Simulation summary

Compound & Case & Theory & Remark & Result \\
\hline
Ba-doped polar orthorhombic HfO2 (Pca2₁) with Ba on 6.25% of cation sites and charge-compensating vacancies on 3.12% of O sites & (001) film at -2% biaxial strain, one quasi-random Hf30Ba2O62 cell, single domain, axis 1 the long one and 3 along the polarization as counted from fluorite & LDA & not checked against measurements & piezoelectric constant d33,f of a clamped film (along its normal) -3.20 pm/V \\
polar orthorhombic (Pca21) ZrO2 with Al on 6.25% of the cation sites and Cl on 3.12% of the anion sites & stress-free, one quasi-random Zr30Al2O62Cl2 cell, single domain, axis 1 the long one and 3 along the polarization as counted from fluorite & r2SCAN+rVV10 & not checked against measurements & piezoelectric constant d33,f of a clamped film (along c) -5.57 pm/V \\